Calculated properties

| Compound | Symmetry | Theory | Result |
|---|---|---|---|
| GeIr2O6 | Pmma | HSE06 | E_f -1.05 eV/atom |
| Ag7Ga8MoTe4S12 | P1 | r²SCAN | shear modulus of elasticity 17 GPa; elastic modulus (E) 47 GPa |